Simulation summary

Task: estimate the r2SCAN+rVV10 result for a bilayer of α-In2Se3-type Ga2Te3 (fourfold side down) on α-In2Se3-type Ga2Te3 (fourfold side up) with its upper layer shifted 1/6 of the cell's long diagonal from AcBbA AcCbA stacking (sites lettered from the bottom, anions in capitals, AcBbA BaAcB is at 1/3) (remark: not checked against measurements; a layer's own planes slip at some shifts, so it may keep its form only by symmetry).
Answer: energy relative to AcBbA BaAcB stacking 14.09 meV per unit cell and perpendicular distance between facing atomic planes of neighbouring layers 3.614 angstrom